{"formula": "GaNbO4", "sg": "I-4m2", "xc": "RPA@r2SCAN", "enthalpy of formation [eV atom⁻¹]": -2.4}